At the GGA-PBEsol level, a (100) film of As1 Cu1 Ga2 Te2 (roughly 10 angstroms thick, using the ordered phase's crystallographic axes) shows an E_vac − E_CBM of 4.12 eV. At the HSE level, hexagonal Nb2PtAl3 intermetallic (P63/mmc, No. 194) (remark: doubtful: it includes the strain energy of another functional's geometry) shows an E_f of -0.81 eV atom⁻¹. At the rVV10 level, a Cd atom occupying a Ge lattice site in β-molybdenum digermanide (I4/mmm, No. 139) (1/18 substitution) shows a density of states within about 0.4 eV of the Fermi energy of 0.340 states/eV per atom. According to rev-vdW-DF2, rhombohedral SnTe2 (tin ditelluride) (R-3m, No. 166) has an E_f of -0.12 eV atom⁻¹. At the HISS+SOC level, a (11-20) film of Cs3K2AuAs2 (about 9 Å thick (on the ordered crystal's own axes), with Cu for the outermost Au) shows a computed Eg^dir of 0.702 eV. According to HSE, a neutral Li interstitial in pyrite-type PdN2 (Pa-3) (48-atom cell, Pd-rich) (remark: doubtful: it includes the strain energy of another functional's geometry) has a ΔEf of 0.23 eV. According to sX-LDA, a (010)-oriented monoclinic Cl2 Cs1 F1 Hg1 surface (P21/m, No. 11) (thickness t = 11.2 Å) has an IP of 7.31 eV. At the HSE level, the (100) facet of tetragonal La2Au2Ga intermetallic (P4/mbm, No. 127) (thickness t = 7.9 Å) shows a computed electronic band gap of 0.00 eV.